We ran r2SCAN+U+rVV10 on rhombohedral MnTlNa2Cl6 (R3) and found that its splitting between the top valence band and the next same-spin band is 0.27 eV. We ran r²SCAN on Ba2DyOsO6 (Fm-3m) and found that its splitting between the top valence band and the next same-spin band is 0.33 eV.